Simulation summary

Fe<sub>3</sub>Co<sub>2</sub> in R-3m, No. 166, (0001) surface, film thickness 8.2 Å by GGA-PBE -> surface energy 2.62 J/m2
VNbO<sub>4</sub> in I-4m2, No. 119, (100) surface, film thickness 7.7 Å by GGA-PBE (remark: doubtful: it includes the strain energy of another functional's geometry) -> surface energy 0.64 J/m2
ordered AlAs<sub>0.5</sub>Sb<sub>0.5</sub> in R3m, No. 160, (11-20) surface, film thickness 10.5 Å by WC (remark: doubtful: it includes the strain energy of another functional's geometry) -> surface energy 0.63 J/m2
FeB-type manganese monoboride, (001) surface, film thickness 4.1 Å by MACE-MPA-0 (machine-learned potential) -> surface energy 2.95 J/m2
SrAg2 in Imma, (110) surface, 4.1 Å film by PBE+D3(BJ) (remark: doubtful: it includes the strain energy of another functional's geometry) -> surface energy 0.95 J/m2
InAl<sub>5</sub> in C2/m, No. 12, (010) surface, film thickness 18.2 Å by GGA-PBE -> surface energy 0.88 J/m2
Pb2SeTe in R-3m, (11-20) surface, 6.7 Å film by GGA-PBEsol -> surface energy 0.54 J/m2
In<sub>2</sub>Al<sub>3</sub>P<sub>2</sub>As<sub>3</sub> in R3m, No. 160, (11-20) surface, film thickness 6.2 Å by SevenNet-l3i5 (machine-learned potential) -> surface energy 0.62 J/m2
zinc-blende BP in F-43m, (110) surface, 9.6 Å film by WC (remark: doubtful: it includes the strain energy of another functional's geometry) -> surface energy 2.15 J/m2
InAl<sub>4</sub>P<sub>3</sub>As<sub>2</sub> in Imm2, No. 44, (100) surface, film thickness 8.0 Å by r²SCAN (remark: doubtful: it includes the strain energy of another functional's geometry) -> surface energy 0.87 J/m2
BiS2 in C2/m, (001) surface, 22.0 Å film by MACE-MPA-0 (machine-learned potential) -> surface energy 0.12 J/m2
wurtzite cadmium selenide, (10-10) surface, film thickness 14.9 Å by PET-OMat-S (machine-learned potential) -> surface energy 0.24 J/m2
ordered Ga<sub>0.75</sub>Al<sub>0.25</sub>N in P3m1, No. 156, (11-20) surface, film thickness 4.7 Å by DFT-LDA (remark: doubtful: it includes the strain energy of another functional's geometry) -> surface energy 2.25 J/m2
L10 IrV in P4/mmm, No. 123, (110) surface, film thickness 9.6 Å by MACE-MPA-0 (machine-learned potential) -> surface energy 2.90 J/m2
Ti<sub>2</sub>CrN<sub>3</sub> in Immm, No. 71, (001) surface, film thickness 17.5 Å by GGA-PBEsol -> surface energy 2.79 J/m2
HfNb<sub>2</sub>CN<sub>2</sub> in P-3m1, No. 164, (10-10) surface, film thickness 5.5 Å by GGA-PBEsol -> surface energy 2.70 J/m2
CdSnPAs in R3m, (11-20) surface, 8.5 Å film by GGA-PBEsol -> surface energy 0.44 J/m2
PdAg<sub>2</sub>ZnAl<sub>4</sub> in Amm2, No. 38, (010) surface, film thickness 4.5 Å by GGA-PBE (remark: doubtful: it includes the strain energy of another functional's geometry) -> surface energy 1.02 J/m2
delafossite CuRhO2 in R-3m, (11-20) surface, 9.2 Å film by r²SCAN -> surface energy 1.53 J/m2
ordered Ga<sub>0.6</sub>Al<sub>0.4</sub>P in R3m, No. 160, (11-20) surface, film thickness 3.9 Å by GGA-PBE -> surface energy 0.62 J/m2
SrCuNiAs2 in I-4m2, (100) surface, 4.1 Å film by GGA-PBEsol -> surface energy 0.87 J/m2
KHg<sub>2</sub> in Imma, No. 74, (110) surface, film thickness 6.5 Å by DFT-LDA (remark: doubtful: it includes the strain energy of another functional's geometry) -> surface energy 0.43 J/m2
Ta<sub>2</sub>NbN<sub>3</sub> in Amm2, No. 38, (010) surface, film thickness 7.3 Å by MACE-MPA-0 (machine-learned potential) -> surface energy 2.58 J/m2
Hf<sub>2</sub>CSi in Imm2, No. 44, (100) surface, film thickness 6.2 Å by SevenNet-0 (machine-learned potential) -> surface energy 1.90 J/m2